First-principles data

IrMnO4 [I41md]; CAM-B3LYP (remark: doubtful: the run may have ended in a false, metastable or unconverged electronic or spin state); calculated largest energy gap near the Fermi level 3.200 eV; calculated energy of the lowest unoccupied state relative to the highest occupied state 3.200 eV; largest single-site spin moment (m_max) 2.721 Bohr magnetons
PdSrSb(11-20) surface [P-6m2], 9.1 Å thick film; HISS+SOC (remark: doubtful: it includes the strain energy of another functional's geometry); E_surf 0.90 J m⁻²
MoTi4C4N [R-3m], S atom occupying a N lattice site, sublattice concentration 1/4; DFT (r2SCAN); cell parameter a 3.073 Å; c 37.73 Å; average distance from the dopant site to its 6 nearest neighbors 2.321 Å; volume change per atom 2.670 %
BaPtZn3 [I4mm], neutral Zn vacancy (5-fold site), 25-atom cell, from the pure elements; DFT (r2SCAN); ΔEf 0.25 eV
tetragonal silver indium selenide, Mo atom occupying an In lattice site, sublattice concentration 1/8; DFT-PBEsol; substitutional energy 2.36 eV
HfCuNS(11-20) surface [R-3m], 7.2 Å thick film; DFT (r2SCAN); E_vac − E_VBM 5.35 eV
GaIn5As2Sb4 [Pm], Sn atom occupying a Sb lattice site (site 4 of 4), sublattice concentration 1/8; hybrid DFT (HSE06); electronic density of states near the Fermi level (within about 0.4 eV) 0.386 states/eV per atom
Rh7Cr3(100) surface [C2/m], 13.2 Å thick film; DFT (r2SCAN) (remark: not the ground state; doubtful); electronic density of states near the Fermi level (within about 0.2 eV) 1.031 states/eV per atom; spin polarisation of the electronic states near the Fermi level 39.66 %
IrMo(110) surface [P4/mmm], 7.7 Å thick film; DFT (r2SCAN); average nearest-neighbor distance 2.638 Å; film thickness measured between the outermost atomic centers 5.635 Å; shortest interatomic distance 2.623 Å
Hf5Sn3B4N4 [Cm]; DFT (r2SCAN) (remark: doubtful: it includes the strain energy of another functional's geometry); Hf2BN–Sn2BN mixing energy (Cmcm endmembers as reference) -48.58 meV per atom
NbWSSe3 [Pmn21], sheet, 1 layer; optB88-vdW (remark: doubtful); workfunction 5.77 eV
Al2IrSc, (001) thin film, thickness: approx. 14 Å, indexing: ordered cell, substitution: Ga for outermost Al; HLE17; workfunction 4.84 eV